CCSD(T)//ωB97X-D3(BJ) run on the gas-phase dissociative ionization e⁻ + PH2(OEt) → PH(OEt)⁺ + H + 2 e⁻ (remark: not checked against measurements) finished: Eth (thermochemical, 0 K) = 10.98 eV
ωB97M-V//ωB97X-D3(BJ) run on electron-induced heterolytic cleavage MoOBr4 → MoOBr3⁺ + Br⁻ in the gas phase (remark: not checked against measurements) finished: Eth (thermochemical, 0 K) = 6.38 eV
CCSD(T)//ωB97X-D3(BJ) run on the gas-phase dissociative ionization e⁻ + SiH3(tBu) → SiH2(tBu) + H⁺ + 2 e⁻ (remark: not checked against measurements) finished: Eth (thermochemical, 0 K) = 17.54 eV
PBE0-D3(BJ)//ωB97X-D3(BJ) run on electron-induced heterolytic cleavage IrO2Cl2 → IrO2Cl⁺ + Cl⁻ in the gas phase (remark: not checked against measurements) finished: Eth (thermochemical, 0 K) = 8.32 eV
ωB97M-V//ωB97X-D3(BJ) run on ionizing electron collision that splits a free NbCl molecule to give Cl + Nb⁺ + 2e (remark: not checked against measurements; an atom's spin-orbit lowering may be too small) finished: Eth (thermochemical, 0 K) = 11.12 eV
B2GP-PLYP-D3(BJ)//ωB97X-D3(BJ) run on gas-phase dissociative electron attachment e⁻ + SiH2(nPr) → SiH(nPr)⁻ + H (remark: not checked against measurements) finished: Eth (thermochemical, 0 K) = 2.15 eV
B2GP-PLYP-D3(BJ)//ωB97X-D3(BJ) run on gas-phase ion-pair formation e⁻ + SiI(NMe2)3 → Si(NMe2)3⁺ + I⁻ + e⁻ (remark: not checked against measurements) finished: Eth (thermochemical, 0 K) = 5.49 eV
B2GP-PLYP-D3(BJ)//ωB97X-D3(BJ) run on gas-phase dissociative electron attachment e⁻ + AlMe(OMe) → Al(OMe) + CH3⁻ (remark: not checked against measurements) finished: Eth (thermochemical, 0 K) = 1.40 eV
CCSD(T)//ωB97X-D3(BJ) run on CdH⁺ + H + 2e⁻ channel in electron ionization of gaseous CdH2 (remark: not checked against measurements) finished: Eth (thermochemical, 0 K) = 10.61 eV
CCSD(T)//ωB97X-D3(BJ) run on gas-phase dissociative ionization e⁻ + Re(O)Me → ReO⁺ + CH3 + 2 e⁻ (remark: not checked against measurements; some of this molecule's thresholds have a large triples correction; a ground state's spin is unsure) finished: Eth (thermochemical, 0 K) = 11.69 eV
r²SCAN-D4//ωB97X-D3(BJ) run on dissociative electron capture by Al(CF3)2 in the gas phase giving Al(CF3) + CF3⁻ (remark: not checked against measurements) finished: Eth (thermochemical, 0 K) = 0.25 eV
B2GP-PLYP-D3(BJ)//ωB97X-D3(BJ) run on the gas-phase dissociative electron attachment e⁻ + SiF3(OiPr) → SiF2(OiPr)⁻ + F (remark: not checked against measurements) finished: Eth (thermochemical, 0 K) = 5.03 eV
B2GP-PLYP-D3(BJ)//ωB97X-D3(BJ) run on the gas-phase ion-pair formation e⁻ + BCl(NH2) → BCl⁺ + NH2⁻ + e⁻ (remark: not checked against measurements) finished: Eth (thermochemical, 0 K) = 13.23 eV
B2GP-PLYP-D3(BJ)//ωB97X-D3(BJ) run on gas-phase dissociative electron attachment e⁻ + SiHMeCl2 → SiMeCl2⁻ + H (remark: not checked against measurements) finished: Eth (thermochemical, 0 K) = 1.72 eV
B2GP-PLYP-D3(BJ)//ωB97X-D3(BJ) run on the gas-phase dissociative electron attachment e⁻ + AcOEt → OEt⁻ + CH3CO, parent molecule: ethyl acetate (remark: not checked against measurements) finished: Eth (thermochemical, 0 K) = 2.54 eV
ωB97M-V//ωB97X-D3(BJ) run on the gas-phase ion-pair formation e⁻ + GaFI → GaI⁺ + F⁻ + e⁻ (remark: not checked against measurements) finished: Eth (thermochemical, 0 K) = 8.97 eV